Calculated properties

r²SCAN gives a random substitutional alloy of Ti₃Al₀.₇₅Si₀.₂₅C₂ (P6₃/mmc) a mixing energy of -0.3 meV per atom, a ΔH_mix/[x(1 − x)] of -0.011 eV per shared site, a density of 4.32 g/cm³ and a deviation from Vegard's law, (V − V_Vegard)/V_Vegard of -0.1 %.
r²SCAN gives the (100) surface of Ta4SiC2 (Cmcm) (ending in Ta4SiC2 over Ta4SiC2) an E_surf of 3.16 J m⁻².